[GGA-PBEsol] tetragonal ZrO₂ (P42/nmc) with Ce on 12.5% of cation sites in a layer-by-layer filling of adjacent cation planes normal to the polar phase's c axis, σ = 0, Zr₂₈Ce₄O₆₄ supercell (remark: the same calculation in r2SCAN+rVV10 missed its lab check): mean static k value at fixed strain = 48.5, smallest principal component of the clamped static dielectric tensor = 22.7, intermediate principal static dielectric constant at constant strain = 56.5, highest principal static k value at fixed strain = 66.4
[DFT-LDA] perovskite-type LaScO₃, (111) epilayer with -2% biaxial strain, sp. gr. P21/c (remark: not checked against measurements): ΔE_strain relative to the unstrained structure = 41.2 meV per formula unit, mean in-plane stress σ∥ (tension positive) = -6.0 GPa
[transition-state theory on ωB97M-V//r2SCAN+rVV10] α-cristobalite SiO2(101) with 4.9 single silanols per nm², reaction O-H* + Si(nPr)(OMe)3 → O-Si(OMe)3* + C3H8 (first ligand exchange), 1.63 nm² cell (remark: r2SCAN+rVV10 missed its lab check on barriers; a higher saddle may lie on the way): log₁₀ of the first-order rate constant for reaction from the adsorbed state, in s⁻¹, at 100 °C = -16.4, log₁₀ of the first-order rate constant for reaction from the adsorbed state, in s⁻¹, at 200 °C = -10.4, log₁₀ of the first-order rate constant for reaction from the adsorbed state, in s⁻¹, at 300 °C = -6.5, log₁₀ of the first-order rate constant for reaction from the adsorbed state, in s⁻¹, at 400 °C = -3.7
[HSE] Si-for-Al substitution in the amorphous Al₂O₃ layer of an Ru(0001)-electrode stack, 2.4 Å from the outermost atomic plane of the electrode at interface 1, coordinated by 3 O and 2 Ru, 10.5×10¹³ cm⁻² (remark: one site in one model; run without spin; only its sign was checked against measurements): shift of the metal/oxide barrier for electrons (positive toward higher effective work function) = -0.28 eV
[r²SCAN] reduced-density amorphous InGaZnO₄ (ρ = 5.24 g cm⁻³), In atom (bonded to 5 O; 2.62 Å from the defect) at an O vacancy holding two H (charge 0; as two H on metals; the missing O was bonded to 2 Ga and 1 Zn; nearest metals Ga at 1.9 Å, Zn at 2.1 Å, Ga at 2.2 Å, In at 3.4 Å and Ga at 3.7 Å) (remark: not checked against measurements; a learned potential made the glass; with the core hole its sign may differ): initial-state In 1s core-level binding energy shift relative to the In average in the defect-free film = 0.38 eV, In 1s BE shift (initial state only, same atom, defective minus pristine) = 0.04 eV
[r2SCAN+rVV10] Si(100)-(2×1) with the dangling bond of every dimer atom saturated by one H, surface Si atom (bonded to 3 Si, and to Al of the adsorbate; level with the adsorbate-free surface's top heavy atom) beside the adsorbed product of the step Si-H* + AlCl3 → Si-AlCl2* + HCl, at a coverage of 0.85/nm² (remark: the product may have lower forms): Si-Si bond length (min) = 2.36 Å, d_max(Si–Si) = 2.41 Å, surface–adsorbate Si–Al bond length = 2.41 Å
[optB88-vdW//rev-vdW-DF2] the reaction NiCp2* → Ni(cyclo[CCHCHCHCH])(Cp)* + H* on Ni/Si-terminated NiSi(111) precovered with 2.6 Si per nm², 1.54 nm² cell (remark: the same calculation in rev-vdW-DF2 missed its lab check on clean surfaces' barriers): transition-state energy relative to the adsorbed reactant = 1.13 eV, transition-state level on the energy profile, with the gas-phase reactant as zero = -0.48 eV, change in apparent activation energy relative to the clean surface, both measured from the gas phase = 0.43 eV
[HSE06 on r2SCAN geometries] In-Zn-O in the amorphous phase (In:Zn at. ratio 1:1), O atom (neighbours Zn at 1.95 Å (which has 4 O), In at 2.09 Å (5 O), In at 2.11 Å (5 O); 2.64 Å from the defect) at an O vacancy (charge +1; the missing O was bonded to 2 In and 1 Zn; nearest metals In at 1.9 Å, In at 2.0 Å, Zn at 2.1 Å, Zn at 3.4 Å and Zn at 3.4 Å) (remark: not checked against measurements; a learned potential made the glass; it may ionize in a larger cell; this form is never the stable one in HSE06): A_iso(¹⁷O) = -53.7 MHz, oxygen-17 principal hyperfine parameter A of smallest magnitude = -47.0 MHz, oxygen-17 principal hyperfine parameter A of intermediate magnitude = -47.7 MHz, ¹⁷O hyperfine coupling Azz (largest-magnitude principal value) = -66.5 MHz
[GGA-PBEsol] zinc blende Al0.67Sc0.33N with La on 12.5% of the cation sites, stress-free, one quasi-random Al26Sc16La6N48 cell (remark: not checked against measurements): a lattice parameter = 4.666 Å
[DLPNO-CCSD(T)/CBS//B3LYP-D4 plus ωB97M-V/SMD solvation] Si-Si bond cleavage in Si(SiH₃)₂(OH)-SiH₃ (a cluster model of silicon) by F⁻ in aqueous solution, associative pathway, 3 additional explicit waters, etchant concentration 1 mol/L (remark: this method missed its lab check; the change with temperature is unreliable): log10 of the reaction rate per bond in 1/s from the Eyring equation at 80 °C with 1 M etchant = 0.4
[r²SCAN] Sb on the Si site at the (131) twin boundary in C54 TiSi₂, substituting on the most compressed Si site, one solute atom per 0.73 nm², with a the shortest axis and c the longest (remark: not checked against measurements): segregation energy relative to a substitutional site in bulk TiSi₂ (negative = favorable segregation) = 0.34 eV
[DD-r2SCAN] 4H-SiC, (O(C) + v(Si)) complex, hk configuration, C(h) and Si(k) sites, total magnetic moment 1 μ_B for q = -1 and 0 μ_B for q = -2 (remark: such values missed their lab check): classical (Franck-Condon) emission energy for radiative electron capture at charge -1 = 0.57 eV, vertical optical ionization energy, electron to the conduction band, initial charge state -2 = 1.38 eV, photon energy of vertical emission on hole capture at charge -2, if radiative = 2.12 eV, vertical valence-band-to-defect transition energy, initial charge -1 = 2.93 eV
[harmonic transition-state theory on r2SCAN+rVV10//rev-vdW-DF2] isomerization of the cyclic adsorbate cyclo[CCHCH(O)CHCH]* to ring-opened CHCH(O)CHCHC* on W(110) (remark: the same calculation in rev-vdW-DF2 missed its lab check on barriers): base-10 logarithm of the forward reaction rate constant in s⁻¹ at 200 °C = 8.7, base-10 logarithm of the forward reaction rate constant in s⁻¹ at 300 °C = 9.5, base-10 logarithm of the forward reaction rate constant in s⁻¹ at 400 °C = 10.0, log10(k_−1/s⁻¹), reverse step, T = 300 °C = 2.6
[HSE] monoclinic HfO2 in P21/c, interstitial H next to interstitial N, charge -1, spin 1/2, about C1 symmetry, nucleus: H with 1 N at 1.01 Å and 2 Hf at 2.45 to 2.51 Å, part of the defect, 1.01 Å from the atom with the most spin (remark: this charge is never the stable one): ¹H HFC Axx (principal value of smallest magnitude) = 5.36 MHz, intermediate-magnitude principal value of the ¹H hyperfine tensor = -41.9 MHz, largest-magnitude eigenvalue of A(¹H) = -73.9 MHz
[transition-state theory on r2SCAN+rVV10] bare Mo(110) surface, MoO2Cl2 adsorbed on a full inhibitor layer of isopropanol (bound by iPrOH → C3H7O* + ½ H2; 3.9 per nm²), 1.54 nm² slab cell, gas phase at 10 Pa (remark: not checked against measurements; with estimated vibrations): log₁₀ of the equilibrium fractional surface coverage of the undissociated molecule at 400 °C, reactions excluded = -6.2
[B2GP-PLYP-D3(BJ)//ωB97X-D3(BJ)] gaseous Ru(PF3)3, name: tris(trifluorophosphine)ruthenium (remark: not checked against measurements): vertical photodetachment energy of the anion = 3.54 eV